Calculated properties

Q: What does hybrid DFT (HSE06) give for NaCeMgBr6 [P-31c]?
A: The theoretical smallest direct band-gap energy E<sub>g</sub>,dir is 4.83 eV.

Q: What does DFT (r2SCAN) give for La<sub>2</sub>Fe<sub>2</sub>Sn<sub>2</sub>C [C2/m, No. 12]?
A: The La 5d contribution to N(E<sub>F</sub>) in states per eV per La atom is 0.17, the La 4f contribution to N(E<sub>F</sub>) in states per eV per La atom is 0.021, the Fe 3d contribution to N(E<sub>F</sub>) in states per eV per Fe atom is 0.28, the Sn 5s contribution to N(E<sub>F</sub>) in states per eV per Sn atom is 0.006, the Sn 5p contribution to N(E<sub>F</sub>) in states per eV per Sn atom is 0.064 and the C 2p contribution to N(E<sub>F</sub>) in states per eV per C atom is 0.023.

Q: What does r2SCAN+U+rVV10 give for KCuMnCl<sub>6</sub> [C2, No. 5]?
A: The mean local plus induced spin moment per Cu atom is 1 μB and the mean local plus induced spin moment per Mn atom is 4 μB.

Task: estimate the DFT (r2SCAN) result for LaScNi<sub>10</sub> [Pmmm, No. 47].
Answer: Ni 3d orbital occupancy per atom 8.8 and occupied Ni 3d band centre relative to E<sub>F</sub> -1.99 eV